DFT results

Calculations on Cu3Zn3In (space group I4mm, no. 107) with r²SCAN, from the Fermi surface yield a mean plasma frequency of 7.97 eV.
Calculations on Pt2Ga2Al (space group P-3m1, no. 164) with r²SCAN, from the Fermi surface yield a mean plasma frequency of 5.59 eV.
Calculations on YGe3 (space group Cmcm) with r²SCAN+rVV10, from the Fermi surface yield a mean plasma frequency of 5.17 eV.
With r²SCAN, from the Fermi surface, we obtain for TiNiH3 (space group Cmcm, no. 63) a mean plasma frequency of 3.57 eV.